Compound & Case & Theory & Remark & Segregation energy from its most stable form, off the lattice sites beside an empty Co site, in bulk CoSi2 (negative if bound) [eV] \\
\hline
W substituting for Co at the coincidence interface of Si-terminated CoSi$_{2}$(111) with Ru(0001) & in place of cobalt at 1.4 Å from the interface, solute coverage of one atom per 0.86 nm², 7 surface cells matched to 13, twisted by 5.2°, ruthenium under 2% and 2% strain & DFT-r2SCAN & not checked against measurements; an idealized interface, with no sites tried inside the Ru & -1.39 \\